compound; space group; system; theory; remark; result
bare (001) face of silicon in its (2×1) phase; -; reaction NH3(g) → NH2* + H* (dissociative adsorption) at facing atoms of two dimer rows (bare Si and bare Si), simulation cell of area 2.36 nm²; transition-state theory on HSE06-D3(BJ)//r2SCAN+rVV10; "r2SCAN+rVV10 missed its lab check on barriers; its electronic state is in doubt; the path was followed in a higher electronic state"; "log_10 r for barrier crossing from the gas phase (r in s⁻¹ per unoccupied site, p = 1 Torr, T = 600 °C) 3.8; log_10 r for barrier crossing from the gas phase (r in s⁻¹ per unoccupied site, p = 1 Torr, T = 800 °C) 3.6; log_10 r for barrier crossing from the gas phase (r in s⁻¹ per unoccupied site, p = 1 Torr, T = 1000 °C) 3.4; log10 of the first-order rate constant in s⁻¹ for barrier crossing from the adsorbed state at 400 °C 3.2; log10 of the first-order rate constant in s⁻¹ for barrier crossing from the adsorbed state at 600 °C 5.3; log10 of the first-order rate constant in s⁻¹ for barrier crossing from the adsorbed state at 800 °C 6.7"
hydroxylated monoclinic HfO2(-111), with 2.3 terminal OH and 2.3 bridging OH per nm²; -; C atom (bonded to H and 2 N) of intact adsorbed imidazole, coverage 0.76 per nm²; r2SCAN ΔSCF on r2SCAN+rVV10 geometries; not checked against measurements; "core-level C 1s binding-energy shift (relative to C bonded to H and 2 N in gaseous imidazole) 0.34 eV; initial-state part of the C 1s shift (relative to C bonded to H and 2 N in gaseous imidazole) 1.68 eV; final-state (screening) part of the C 1s shift (relative to C bonded to H and 2 N in gaseous imidazole) -1.34 eV"
non-crystalline SiCN hydrogenated to 39 at.% H (cell formula Si36N22C28H54); -; reaction Si-N + HBr → Si-Br + H-N of one molecule with one Si-N bond, at one 1.76 Å bond picked as typical, with the attacked Si bonded to 1 H, 1 N and 2 C, and the leaving N to 3 Si at angles of 106° and 117° to the bond, in the product; r2SCAN+rVV10; the glass is a bond-switching model; "d(Si–N) between the attacked and leaving atoms 2.97 Å; distance from the molecule-derived Br to the attacked Si site 2.28 Å; Br–H distance (Br from the molecule, H the transferred atom) 3.25 Å; r(leaving N···transferred H) 1.01 Å"
the gas-phase dissociative electron attachment e⁻ + HfCl2(NH3) → HfCl(NH3) + Cl⁻; -; -; CCSD(T)//ωB97X-D3(BJ); not checked against measurements; thermochemical threshold at 0 K 1.35 eV
slab model of the antipolar orthorhombic Pbca ZrO2 (100) surface (free-standing, 6 cation layers); -; top and bottom surfaces each with 1 O swapped for as many NH per 27 Å², Miller indices of the 10.1 × 5.3 × 5.1 Å cell; r2SCAN+rVV10; not checked against measurements; "surface stress f along the 5.08 Å cell axis (f > 0 for tension) 2.68 N/m; surface stress in the in-plane direction orthogonal to the 5.08 Å edge of the surface cell (positive values tensile) 3.67 N/m; shear surface stress abs(f_12) (axis 1 along the 5.08 Å lattice vector) 3.77 N/m"
short-circuited Al(111)/wurtzite Al0.67Sc0.33N(0001)/Al(111) capacitor; -; 8 cation planes thick, ordered alloy with zigzag chains of the rarer cation, fcc Al strained to fit the film, abrupt single-domain model, with 1/3 N removed and 1/3 O added for each outermost cation at its top interface, polarized away from the top interface, at the interface that the polarization points toward; r2SCAN+rVV10; not checked against measurements; "distance between the film's outermost cation plane and the first electrode plane 2.69 Å; corrugation of the electrode plane nearest the film 0.10 Å; area-normalized Bader charge of the adjacent half-electrode -3.01 e/nm²; average net charge on the film's outermost nitrogen atoms from Bader analysis -2.24 e; height of the film's outermost N atom relative to its last cation plane -0.53 Å"
gaseous MnBr(CO)5; -; name: bromopentacarbonylmanganese; B2GP-PLYP-D3(BJ)//ωB97X-D3(BJ); "not checked against measurements; spin-contaminated"; "EA_adiab 1.50 eV; anion vertical detachment energy 2.21 eV"
HfF4(100); -; ligand transfer F* + SiCl(CH3)3 → Cl* + SiF(CH3)3, which hands Cl to a top Hf atom (originally bonded to 6 F), 1.52 nm² cell; rev-vdW-DF2//r2SCAN+rVV10; not checked against measurements; "adsorption energy of the unreacted molecule (negative = exothermic) -0.90 eV; reaction energy at infinite separation of both reactants and products -0.11 eV; reaction energy to the adsorbed products, referenced to the separated reactants, excluding desorption -0.85 eV; energy of the desorbed gaseous product relative to its adsorbed state 0.75 eV"
ordered Hf0.5Zr0.5O2; Pc; point defect N_{i}, polar orthorhombic phase, Hf and Zr in alternate (001) planes, charge -3, on the O site with 2 Zr at 2.04 to 2.16 Å and 1 Hf at 2.13 Å, atom: Hf with 6 O at 2.04 to 2.37 Å and 1 N at 2.07 Å, 2.1 Å from the defect; PBEsol ΔSCF on r2SCAN geometries; "such values missed their lab check, which had only other elements; metastable, as the same atoms form a lower defect; the frozen core may make Hf's shifts 10 to 20% too large"; binding-energy shift of the Hf 4f photoemission peak from its position in the defect-free material -0.65 eV
amorphous 2:1:1 indium-gallium-zinc oxide; -; "O atom (bonded to 3 In; to 4 In without the defect; 3.59 Å from the defect) at an O vacancy (charge +2; the missing O was bonded to 1 In and 2 Ga; nearest metals Ga at 2.3 Å, In at 2.5 Å, Ga at 2.6 Å, In at 3.1 Å and In at 3.6 Å)"; r2SCAN; "not checked against measurements; a learned potential made the glass; without the cell's charged background, about 0.2 eV higher per unit of positive charge; with the core hole its sign may differ"; "initial-state O 1s core-level binding energy shift relative to the O average in the defect-free film -0.33 eV; initial-state chemical shift of the O 1s XPS binding energy from the same atom's defect-free value -0.69 eV"
Al/Rh-terminated RhAl(110) with F in a subsurface interstitial position; -; energetically most favourable site 2.15–4.3 Å into the slab, at 1.3 F atoms per square nanometre; rev-vdW-DF2; -; "lowest of the three vibrational frequencies of F (host atoms fixed) 255 cm-1; F local vibrational mode (LVM) frequency, middle of three, host frozen 265 cm-1; highest of the three vibrational frequencies of F (host atoms fixed) 497 cm-1"
In-substituted Si3Ge (P-4m2, 12.5% of the Ge sublattice, dopant concentration 1.5×10²¹ cm⁻³); -; chemically ordered alloy, periodic neutral impurities, r2SCAN lattice of the undoped host, spin-orbit coupling neglected; LAK on r2SCAN geometries; not checked against measurements; free-hole-to-acceptor ratio p/N_A 1